Simulation summary

crystal; symmetry; case; method; DOS near E_F (about ±0.4 eV) [states/eV per atom]
Nb2Ni; P4/nmm; -; HISS; 0.678
Si4C; Imm2; As-for-Si substitution (site 2 of 5), 1/40 substitution; HSE06; 0.074